Simulation summary

Compound; Symmetry; Case; Functional; Remark; Result
Au3Ag; I4/mmm, #139; In atom occupying an Au lattice site (In_{Au}) (site 1 of 2), site fraction 1/24; r2SCAN+rVV10+SOC; -; average DOS within approximately ±0.4 eV of the Fermi level 0.284 states/eV per atom
Nb3MnSe6; P6322; -; r²SCAN; -; "average DOS within approximately ±0.4 eV of the Fermi level 0.380 states/eV per atom; maximum atom-resolved spin moment 4.322 Bohr magnetons"
La6YS8; I4/mmm, #139; neutral S vacancy (V_{S}) (6-fold site), supercell of 30 atoms; HSE06; -; average DOS within approximately ±0.4 eV of the Fermi level 0.315 states/eV per atom
Sn4O3Se3Te2; Pm, #6; -; PBEsol; -; average DOS within approximately ±0.4 eV of the Fermi level 0.224 states/eV per atom
MgLa12In3; P4/mmm, #123; neutral La vacancy (V_{La}) (site 1 of 5), supercell of 32 atoms; HSE06; -; average DOS within approximately ±0.4 eV of the Fermi level 0.954 states/eV per atom
Cu; -; substitutional Be atom (Be_{Cu}), 3.7% Be doping; PBEsol+D3(BJ); doubtful; average DOS within approximately ±0.4 eV of the Fermi level 0.252 states/eV per atom
TiPt6Ga; P4/mmm; neutral N interstitial, 32-atom cell; HLE17; -; average DOS within approximately ±0.4 eV of the Fermi level 0.497 states/eV per atom
ordered W0.5Mo1.5N; P-4m2, #115; neutral Mo antisite on the W site (Mo_{W}), supercell of 24 atoms; r2SCAN+SOC; -; average DOS within approximately ±0.4 eV of the Fermi level 0.581 states/eV per atom